DFT results

HSE06 predicts that SrCa3MgIn3 (R-3m) (R-3m ordered phase, 25% dissimilar pairs) (remark: doubtful: it includes the strain energy of another functional's geometry) has a ΔE_f of -0.4 eV per atom.
SevenNet-0 (machine-learned potential) predicts that ZnPtF6 (P-31c) has a c44 of 28.77 GPa, a Poisson's ratio (Hill) of 0.280, a polycrystalline P-wave velocity of 3.370 km s⁻¹, a transverse sound velocity v_t of the polycrystalline aggregate of 1.863 km s⁻¹ and a Debye temperature (elastic) of 263.5 K.
HSE06 predicts that MoPtAu (Cmmm) (with the lattice vectors of MoPdPt) has an electronic density of states near the Fermi level (within about 0.2 eV) of 0.526 states/eV per atom, a Hill-averaged shear modulus G_H of 115.3 GPa, an isotropic Young's modulus in the Voigt–Reuss–Hill (VRH) scheme of 308.4 GPa, a Poisson's ratio (Hill) of 0.337, a polycrystalline P-wave velocity of 5.087 km s⁻¹ and a transverse sound velocity v_t of the polycrystalline aggregate of 2.521 km s⁻¹.
SevenNet-l3i5 (machine-learned potential) gives LaIrAl (P-62m) a bulk elastic modulus of 103 GPa.
r2SCAN gives MoIn2SbO8 (Cmmm) a mean atomic volume of 12 Å³/atom.
HSE12s predicts that V2Ru3Ir3 (R-3m) (strained +1.8% in shear between [0001] and [11-20]) has an E_strained − E_unstrained of 2.083 meV/atom and a shearing stress (τ) of 2.928 GPa.
PET-OMat-S (machine-learned potential) gives CeGa (Cmcm) (biaxial ε_∥ = -1%, (001) plane) an E_strained − E_unstrained of 1.546 meV/atom and a half-trace of the in-plane stress tensor (compression negative) of -0.978 GPa.
PBEsol predicts that SrCu6As2 (P4/mmm) has a mean atomic volume of 16 Å³/atom.